First-principles data

Calculations on Mn-doped Σ9 (221)[11̄0] symmetric tilt grain boundary of fcc Cu (one solute per 0.77 nm² of boundary area) with r²SCAN (remark: only its sign was checked against measurements) yield a Rice-Wang change in the work of separation per solute atom (negative if embrittling) (solute at its most stable site on either fracture surface) of -0.05 eV and a change in the work of separation per area (solute at its most stable site on either fracture surface) of -0.01 J/m².
Calculations on O at the Σ9 (221)[1-10] symmetric tilt grain boundary in bcc Mo (one solute atom per 0.89 nm²) with RPBE (remark: only its sign in r2SCAN was checked against measurements) yield a Rice-Wang change in the work of separation per solute atom (negative if embrittling) (solute at its most stable site on either fracture surface) of -1.34 eV.
With r²SCAN, we obtain for Sc at the Σ7 symmetric tilt grain boundary with [0001] tilt axis and (213̄0) boundary plane in hcp Ru (one solute per 0.61 nm² of boundary area) (remark: only its sign was checked against measurements; the host has moments that may be an artifact) a Rice-Wang change in the work of separation per solute atom (negative if embrittling) (solute at its most stable site on either fracture surface) of -0.17 eV and a change in the work of separation per area (solute at its most stable site on either fracture surface) of -0.04 J/m².
With RPBE, we obtain for P substituting for Sc at the Σ5 (210)[001] symmetric tilt grain boundary in L12 Al3Sc (one solute atom per 1.12 nm²) (remark: not checked against measurements; a lower, rearranged form isn't counted) a Rice-Wang change in the work of separation per solute atom (negative if embrittling) (solute at its most stable site on either fracture surface) of -0.69 eV.